Relaxed structures from a DFT study of the aqueous cleavage of the Al-N bond of Al(NH2)2(NH3)-NHAl(NH2)2(NH3) (a cluster model of AlN) by HF2⁻; 3 further explicit waters

They can include metastable forms and fragments. Learned potentials proposed many of the starting structures.

The reactants' complex (2 Al, 2 F, 22 H, 7 N and 3 O atoms, charge -1, singlet), relaxed in B3LYP-D4 in a continuum of water:
36
pbc="F F F"
N -0.62 -1.787 1.879
Al -0.864 0.287 1.688
N -1.006 2.35 1.477
N -0.55 0.478 3.489
N 0.646 0.268 0.432
Al 0.636 -0.832 -1.179
N -0.945 0.248 -1.938
N 2.261 -1.942 -0.419
N 1.719 -0.248 -2.574
F -0.612 2.945 -1.205
F -2.915 -1.678 -0.98
O -2.481 0.107 0.967
O 1.872 2.524 -1.929
O -0.335 -2.325 -1.049
H 0.232 -2.057 2.377
H -1.4 -2.215 2.384
H -0.932 2.639 0.479
H -1.902 2.697 1.829
H -0.561 1.359 3.999
H -0.966 0.207 -2.959
H -0.427 -0.284 4.152
H 1.474 0.044 0.992
H -1.829 -0.166 -1.615
H -0.924 1.253 -1.68
H 3.127 -1.404 -0.33
H 2.076 -2.349 0.502
H 1.874 1.549 -2.14
H 2.639 -0.659 -2.734
H 1.309 -0.072 -3.491
H -0.281 2.86 1.986
H -0.575 -2.228 0.948
H -2.65 -0.611 0.313
H 0.932 2.713 -1.654
H 0.817 1.226 0.114
H -1.311 -2.17 -1.091
H 2.473 -2.729 -1.038

The products' complex (2 Al, 2 F, 22 H, 7 N and 3 O atoms, charge -1, singlet), relaxed in B3LYP-D4 in a continuum of water:
36
pbc="F F F"
N -1.588 3.66 -0.135
Al -0.369 2.025 -0.716
N 0.831 0.43 -1.292
N 1.131 3.026 -0.298
N -1.193 2.015 -2.413
Al 0.826 -2.017 1.499
N 0.263 -0.868 3.133
N 1.432 -3.039 -0.208
N 1.27 -3.421 2.585
F -0.61 -2.012 -1.895
F 2.025 -0.772 1.125
O -1.203 1.082 0.567
O -2.6 -0.382 -2.513
O -0.79 -1.71 0.793
H -2.582 3.46 -0.265
H -1.392 4.518 -0.657
H 1.426 0.115 -0.517
H 0.305 -0.404 -1.6
H 1.137 3.99 0.028
H 1.019 -0.722 3.807
H 2.094 2.708 -0.39
H -1.766 2.816 -2.683
H -0.52 -1.271 3.655
H -0.042 0.061 2.828
H 1.306 -4.052 -0.14
H 2.414 -2.883 -0.445
H -1.879 -1.026 -2.29
H 1.181 -3.436 3.599
H 1.635 -4.318 2.274
H 1.455 0.688 -2.06
H -1.469 3.886 0.856
H -1.028 0.121 0.631
H -2.141 0.514 -2.468
H -0.59 1.819 -3.213
H -0.844 -1.875 -0.173
H 0.858 -2.724 -1.009

An intermediate (2 Al, 2 F, 22 H, 7 N and 3 O atoms, charge -1, singlet), relaxed in B3LYP-D4 in a continuum of water:
36
pbc="F F F"
N 2.98 0.08 -0.062
Al 1.46 1.279 -0.801
N -0.095 2.482 -1.476
N 1.217 0.115 -2.225
N 0.511 0.938 0.838
Al -0.355 -0.899 1.203
N -2.229 0.122 1.212
N -1.529 -2.607 1.718
N 1.339 -1.84 1.301
F -2.747 1.732 -1.096
F -0.339 -0.53 3.008
O 2.505 2.751 -0.867
O -2.836 -0.731 -1.956
O -0.659 -1.362 -0.581
H 2.492 -0.717 0.444
H 3.603 -0.317 -0.769
H 0.016 2.699 -2.47
H -1.069 2.129 -1.355
H 1.937 -0.544 -2.518
H -2.375 0.761 0.411
H 0.671 0.366 -3.047
H 1.156 1.019 1.628
H -2.309 0.679 2.065
H -3.036 -0.506 1.212
H -2.224 -2.859 1.01
H -0.924 -3.423 1.832
H -2.033 -1.036 -1.433
H 1.372 -2.718 0.78
H 1.663 -2.069 2.244
H -0.064 3.384 -0.995
H 3.582 0.541 0.625
H 3.428 2.615 -0.619
H -2.883 0.23 -1.7
H -0.188 1.66 1.021
H -0.006 -0.934 -1.182
H -2.03 -2.493 2.602

An intermediate (2 Al, 2 F, 22 H, 7 N and 3 O atoms, charge -1, singlet), relaxed in B3LYP-D4 in a continuum of water:
36
pbc="F F F"
N 0.956 -1.289 -1.467
Al -0.089 0.422 -1.956
N -1.866 -0.551 -1.495
N 1.808 1.309 -2.254
N 0.037 0.954 -0.025
Al -0.391 -0.078 1.654
N -0.626 -1.201 3.507
N 1.683 -0.38 1.941
N -2.305 0.027 1.377
F 3.312 -0.145 -0.38
F -0.351 -1.77 0.905
O -0.984 2.025 -2.348
O -0.119 -0.226 -3.721
O -0.203 1.458 2.746
H 0.481 -1.723 -0.663
H 1.04 -1.976 -2.216
H -2.14 -0.344 -0.503
H -2.628 -0.246 -2.102
H 2.497 0.9 -1.592
H -0.848 -2.182 3.323
H 1.791 2.319 -2.1
H 0.946 1.393 0.135
H 0.19 -1.195 4.124
H -1.401 -0.82 4.055
H 2.064 0.276 2.626
H 2.26 -0.278 1.082
H 2.166 1.166 -3.2
H -2.865 -0.728 1.78
H -2.766 0.891 1.672
H -1.818 -1.568 -1.584
H 1.905 -1.046 -1.137
H -1.067 1.768 3.047
H -0.628 0.32 -4.332
H -0.608 1.745 0.048
H -1.316 2.086 -3.252
H 1.88 -1.315 2.303

The products' complex (2 Al, 2 F, 22 H, 7 N and 3 O atoms, charge -1, singlet), relaxed in B3LYP-D4 in a continuum of water:
36
pbc="F F F"
N 0.458 -1.607 0.635
Al 1.189 -1.321 -1.272
N 2.506 0.037 -0.402
N -0.19 0.177 -1.471
N 2.679 -2.748 -0.826
Al -1.868 1.037 1.797
N -2.797 2.102 3.004
N -2.619 0.177 0.301
N -1.667 2.814 0.535
F 1.064 2.427 -0.221
F -2.004 -0.443 2.862
O 1.997 -0.951 -2.896
O 0.024 -2.636 -1.854
O -0.048 0.976 1.865
H 0.288 -0.711 1.137
H 1.051 -2.177 1.243
H 2.829 -0.221 0.534
H 3.347 0.138 -0.975
H -1.053 0.064 -0.894
H -3.05 3.081 2.892
H -0.492 0.249 -2.444
H 3.438 -2.692 -1.51
H -3.212 1.75 3.865
H 0.199 1.095 -1.203
H -3.082 -0.719 0.459
H -1.728 3.683 1.07
H 0.161 -2.892 -2.775
H -0.738 2.811 0.084
H -2.37 2.883 -0.204
H 2.083 0.983 -0.316
H -0.444 -2.086 0.593
H 1.431 -1.132 -3.657
H 3.117 -2.679 0.096
H 2.301 -3.696 -0.895
H 0.405 1.526 1.195
H -3.204 0.701 -0.351

The products' complex (2 Al, 2 F, 22 H, 7 N and 3 O atoms, charge -1, singlet), relaxed in B3LYP-D4 in a continuum of water:
36
pbc="F F F"
N -0.856 -1.116 -2.852
Al -1.624 0.474 -1.702
N -2.369 2.01 -0.469
N -0.054 1.448 -1.985
N -3.14 0.572 -2.758
Al 1.701 -0.012 1.728
N 1.745 -0.347 -0.302
N 0.816 -1.921 1.958
N 1.697 0.108 3.832
F 0.088 -2.671 -0.679
F 3.297 -0.899 1.868
O 2.546 1.645 1.611
O -1.657 -0.588 -0.238
O 0.017 0.741 1.685
H -0.187 -0.834 -3.573
H -0.374 -1.777 -2.216
H -1.714 2.21 0.293
H -3.254 1.752 -0.026
H 3.504 1.551 1.677
H -1.106 -1.393 -0.328
H 0.003 2.433 -1.726
H -3.296 0.044 -3.613
H 2.704 -0.349 -0.653
H 1.216 0.367 -0.841
H 0.521 -2.315 1.046
H -0.017 -1.9 2.549
H 2.651 0.163 4.198
H 1.247 -0.672 4.316
H 1.215 0.955 4.143
H -2.532 2.893 -0.959
H 1.32 -1.25 -0.561
H -1.585 -1.65 -3.33
H 0.471 1.337 -2.853
H -3.866 1.281 -2.677
H -0.587 0.302 1.053
H 1.461 -2.592 2.381

The reactants' complex (2 Al, 2 F, 22 H, 7 N and 3 O atoms, charge -1, singlet), relaxed in B3LYP-D4 in a continuum of water:
36
pbc="F F F"
N -1.366 -0.926 -0.305
Al -0.192 -0.491 1.334
N -1.504 1.106 1.648
N -1.497 -1.666 2.477
N 0.955 0.775 0.191
Al 1.385 0.488 -1.672
N -0.025 1.926 -2.199
N 2.694 -0.982 -1.031
N 0.486 -0.773 -2.686
F -2.487 1.569 -0.987
F -3.541 0.027 3.251
O 0.845 -1.997 0.926
O 0.725 -0.097 2.915
O 2.768 1.461 -2.288
H -0.769 -1.12 -1.13
H -1.946 -0.116 -0.587
H -2.304 0.833 2.252
H -1.895 1.45 0.753
H -1.002 -2.019 3.298
H -0.169 1.969 -3.211
H -2.32 -1.128 2.825
H 1.836 0.788 0.711
H 0.266 2.867 -1.92
H -0.965 1.774 -1.766
H 3.527 -0.619 -0.561
H 2.158 -1.531 -0.33
H -1.853 -2.489 1.987
H -0.206 -0.529 -3.392
H 0.895 -1.67 -2.943
H -1.046 1.898 2.104
H -1.989 -1.727 -0.186
H 2.548 2.297 -2.719
H 1.002 0.825 2.995
H 0.589 1.721 0.319
H 1.371 -2.274 1.687
H 3.024 -1.619 -1.76
